DFT results

At the PET-MAD-S 1.6 (machine-learned potential) level, LaSeBr in Pnma shows a formation energy from the elements of -2.3 eV per atom.
At the PET-MAD-S 1.6 (machine-learned potential) level, Pt8GeSi7 in Pm shows a formation energy from the elements of -0.7 eV per atom.